Simulation summary

With r²SCAN+rVV10, we obtain for Rb2ThBr5Cl [I4mm, no. 107] an electron effective mass of 19.00 m0. With r2SCAN, we obtain for Cu2MnAl Heusler alloy [Fm-3m] an imaginary dielectric function ε_2 (interband only) at 0.5 eV of 10, an imaginary dielectric function ε_2 (interband only) at 0.75 eV of 9.3, an imaginary dielectric function ε_2 (interband only) at 1 eV of 8.0, an imaginary dielectric function ε_2 (interband only) at 1.25 eV of 18, an imaginary dielectric function ε_2 (interband only) at 1.5 eV of 16 and an imaginary dielectric function ε_2 (interband only) at 2 eV of 5.5.